DFT results

Mn6Hg2CN [P4/mmm]
functional: PBE
mean atomic volume: 13.1 Å3/atom

ordered CdPbS$_{0.5}$Se$_{0.5}$Te [#6], superlattice with 1/1 periodicity
functional: MACE-MPA-0 (machine-learned potential)
modulus of rigidity (Hill average): 8.42 GPa
Hill-averaged Young's modulus: 20.96 GPa
highest phonon frequency at q = 0 for the cell used in the calculation: 252.5 cm-1

ordered Cs$_{0.5}$Rb$_{0.5}$CuS$_{2}$ [#12], superlattice with 2/2 periodicity
functional: r2SCAN+D3(BJ)
remark: doubtful: it includes the strain energy of another functional's geometry
formation enthalpy: -0.71 eV atom⁻¹

IrNi$_{2}$Cu$_{3}$ [#156]
functional: AM05
remark: doubtful: it includes the strain energy of another functional's geometry
formation enthalpy: 0.11 eV atom⁻¹